DFT results

Calculations on an O atom (neighbours Zn at 2.02 Å (which has 4 O), In at 2.09 Å (6 O), Zn at 2.09 Å (5 O), In at 2.16 Å (5 O); 2.66 Å from the defect) at interstitial H (charge 0; as H on metal; nearest metals Zn at 1.7 Å, In at 2.1 Å, Zn at 3.0 Å, Zn at 3.3 Å and In at 3.4 Å) in amorphous indium-zinc oxide (2:1 In:Zn) with r²SCAN (remark: a learned potential made the glass; the structure isn't a minimum in HSE06; this form is never the stable one in HSE06) yield an integrated s spin density within the atom's PAW sphere of 0.002 electrons and a n_p↑ − n_p↓ within the atomic PAW sphere of 0.071 electrons.